Calculations on ZnI2 in P42/nmc with r2SCAN+D3(BJ) yield a mean atomic volume of 36 Å³ per atom.